DFT results

DFT (r2SCAN) run on ZnZr8N4 (I4/m) finished: net magnetization = 0.0 μ_B/atom